With transition-state theory on HSE06-D3(BJ)//r2SCAN+rVV10, we obtain for bis(ethylcyclopentadienyl)ruthenium adsorbed on a full inhibitor layer of 1,2,4-triazole (bound by triazole + OH* → C2H2N3* + H2O; 3.4 per nm²), less one molecule per cell, on amorphous SiO2 with 4.1 OH per 100 Å² of surface (1.45 nm² cell, gas at 10 Pa) (remark: not checked against measurements; one patch of a glass that a learned potential made; the slab has a lower form; with estimated vibrations) a lg θ_eq for molecular adsorption at 250 °C, with no reactions considered of -5.7.